Q: What does DFT-HSE06 give for Y2Se3 in C2/c?
A: The calculated minimum vertical band gap is 2.248 eV.

Q: What does HISS give for the (010) surface of Pb2HgS2I2 in C2/m (11.1 Å film)?
A: The calculated minimum vertical band gap is 3.364 eV.

Q: What does HSE03 give for the (010) surface of MgLu2TiO6 in P21/c (5.5 Å film)?
A: The calculated minimum vertical band gap is 4.419 eV.

Task: estimate the HSE06+D3 result for InAgP$_{2}$Se$_{6}$ in P$\bar{3}$1c.
Answer: calculated minimum vertical band gap 1.721 eV

Task: estimate the HSEsol result for the (110) surface of Mg2NF in I41/amd (8.9 Å film).
Answer: calculated minimum vertical band gap 1.917 eV

Task: estimate the DFT-PBEsol result for an ordered In$_{0.5}$Ga$_{0.5}$Te(101) slab in I4/mcm (5.2-Å-thick slab).
Answer: calculated minimum vertical band gap 0.469 eV

Task: estimate the DFT (LDA) result for a NbNaK$_{2}$Se$_{4}$(100) slab in I$\bar{4}$2m (8.0-Å-thick slab) (remark: doubtful: the cells may differ in a second way, such as a distortion that only some of them made, so their differences needn't come from the stated change).
Answer: calculated minimum vertical band gap 1.675 eV

Task: estimate the DFT-HSE06 result for an ordered In$_{0.6}$Ga$_{0.4}$P(100) slab in I$\bar{4}$m2 (8.0-Å-thick slab).
Answer: calculated minimum vertical band gap 2.150 eV

Task: estimate the GAM result for a double perovskite WMgCa$_{2}$O$_{6}$(010) slab (5.6-Å-thick slab).
Answer: calculated minimum vertical band gap 2.965 eV

Q: What does HSEsol give for an Al$_{2}$GaPSb$_{2}$(010) slab in Cm (8.4-Å-thick slab)?
A: The calculated minimum vertical band gap is 1.631 eV.

Task: estimate the HISS result for a slab cut parallel to the (100) plane of Al$_{2}$BP$_{3}$ (~7 Å thick, indexed on the ordered crystal's axes).
Answer: calculated minimum vertical band gap 1.928 eV

Task: estimate the mBEEF result for a HfIn$_{2}$SiO$_{7}$(010) slab in Cm (13.2-Å-thick slab).
Answer: calculated minimum vertical band gap 3.253 eV

Q: What does vdW-DF3-opt1 give for an InTlF$_{3}$(110) slab in C2/m (8.4-Å-thick slab)?
A: The calculated minimum vertical band gap is 2.617 eV.

Task: estimate the DFT-PBEsol result for a slab cut parallel to the (110) plane of InP (ca. 10 Å thick, outermost phosphorus exchanged for antimony).
Answer: calculated minimum vertical band gap 0.462 eV

Task: estimate the r2SCAN+D3(BJ) result for the (100) surface of Rb2N3I in P4/mbm (15.5 Å film).
Answer: calculated minimum vertical band gap 4.522 eV

Q: What does HSE06+D3 give for an ultrathin sheet of AlLiP$_{2}$S$_{6}$ in C2/c (2-layer slab)?
A: The calculated minimum vertical band gap is 4.030 eV.

Q: What does r2SCAN-L give for ordered PbS$_{0.6}$Se$_{0.4}$ in I4/mmm?
A: The calculated minimum vertical band gap is 0.622 eV.

Task: estimate the DFT-HSE06 result for the PbN₃Br (010) surface in Pnma, orthorhombic (4.2 Å film).
Answer: calculated minimum vertical band gap 3.903 eV

Q: What does GW (G0W0@r2SCAN) give for a δ-AlLiO$_{2}$(110) slab (8.2-Å-thick slab) (remark: doubtful)?
A: The calculated minimum vertical band gap is 6.808 eV.

Q: What does MS-B86bl give for a Hg$_{2}$MgTe$_{3}$(010) slab in Cc (20.6-Å-thick slab)?
A: The calculated minimum vertical band gap is 0.790 eV.

Q: What does GW (G0W0@PBEsol) give for the (101) surface of NaAlH4 in I41/a (4.5 Å film) (remark: doubtful)?
A: The calculated minimum vertical band gap is 8.460 eV.

Task: estimate the HSE12s result for AgSr$_{2}$O$_{2}$Br in R$\bar{3}$m.
Answer: calculated minimum vertical band gap 4.486 eV

Q: What does DFT-r2SCAN give for a (110) film of Tl5BiTe4 (about 9 Å thick (on the ordered crystal's own axes))?
A: The calculated minimum vertical band gap is 1.160 eV.

Task: estimate the mTASK result for a TlK$_{2}$Br$_{3}$(001) slab in Immm (20.9-Å-thick slab) (remark: doubtful).
Answer: calculated minimum vertical band gap 5.762 eV

Q: What does HISS give for an ordered Sn$_{0.4}$Ge$_{0.6}$Te(010) slab in Cm (8.5-Å-thick slab)?
A: The calculated minimum vertical band gap is 1.041 eV.

Task: estimate the N12-SX result for NaO in Cmce.
Answer: calculated minimum vertical band gap 4.878 eV

Q: What does HSE06+D3(BJ) give for an ultrathin sheet of N$_{2}$SI$_{2}$ in P2$_{1}$/c (1-layer slab)?
A: The calculated minimum vertical band gap is 2.743 eV.

Task: estimate the r2SCAN-L result for the (010) surface of Ga2NP in Cm (8.8 Å film).
Answer: calculated minimum vertical band gap 0.726 eV

Q: What does DFT-r2SCAN give for a Cd$_{2}$MgSe$_{2}$Te(11$\bar{2}$0) slab in P3m1 (4.4-Å-thick slab)?
A: The calculated minimum vertical band gap is 2.737 eV.

Q: What does HSE12s+SOC give for an ordered Rb$_{0.5}$Na$_{0.5}$HgBr$_{3}$(11$\bar{2}$0) slab in R$\bar{3}$ (10.7-Å-thick slab) (remark: doubtful: the cells may differ in a second way, such as a distortion that only some of them made, so their differences needn't come from the stated change)?
A: The calculated minimum vertical band gap is 3.835 eV.

Q: What does WC give for an ordered Cs$_{0.5}$K$_{0.5}$NaTe(11$\bar{2}$0) slab in P$\bar{3}$m1 (10.7-Å-thick slab)?
A: The calculated minimum vertical band gap is 1.905 eV.

Task: estimate the DFT-HSE06 result for NbVO5 in P4/nmm.
Answer: calculated minimum vertical band gap 3.131 eV